Computed values

Crystal & Symmetry & System & Functional & Electron work function [eV] \\
\hline
SrMgAu2Ga2 & P-3m1 & (10-10) surface, 11.6 Å film & DFT-r2SCAN & 4.36 \\